We ran DFT-r2SCAN on MgMn5SSe5 [Cm] (on the lattice of Ca5MgSSe5) and found that its highest spin moment of any atom is 4.622 Bohr magnetons. We ran DFT-r2SCAN on CuGeBi [#156] and found that its mean atomic volume is 22 Å³ per atom. We ran DFT-PBEsol on SrNa2SbH [#123] (remark: doubtful: the gap is so narrow that the bands may be inverted) and found that its average electron effective mass is 0.33 m_e. When AgAlO2 [P63/mmc] (-1.5% biaxial strain in the (11-20) plane) is calculated with DFT-r2SCAN, the lattice strain perpendicular to the (11-20) planes is 0.809 %. When CaLaMg4 [Imm2] (on the lattice of CaLaIn4) is calculated with DFT-HSE06, the lowest optical phonon frequency at Γ (imaginary shown as negative) is 64.48 cm⁻¹. We ran vdW-DF-C09 on Zn2Hg2MgTe5 [#119] and found that its average electron effective mass is 0.05 m_e. When ScCdAsS [#160] is calculated with DFT-PBEsol, the mean atomic volume is 26 Å³ per atom. We ran DFT (LDA) on Cu2SiS3 [#44] (under biaxial strain of -1.5% in the (010) plane) and found that its mean atomic volume is 16 Å³ per atom. We ran PET-OMat-S (machine-learned potential) on Cu2Ni3La [#191] (+2.4% (0001) biaxial strain, out-of-plane dimension fixed) and found that its strain energy per atom is 13.65 meV/atom and its half-trace of the in-plane stress tensor (compression negative) is 5.851 GPa. We ran AFQMC on AgLiB2S4 [#82] and found that its E_coh is 4.240 eV/atom. We ran DFT-r2SCAN on AuAg2TeSe3Br [#8] and found that its average electron effective mass is 0.15 m_e. We ran DFT-r2SCAN on NiCuCa2Ge2 [#115] and found that its phonon contribution to the basal-plane electrical resistivity at 300 K is 21.73 μΩ·cm, its phonon resistivity ρ_ph parallel to c at T = 300 K is 104.4 μΩ·cm, its electron-phonon coupling parameter is 0.408 and its electron MFP at 300 K is 5.545 nm.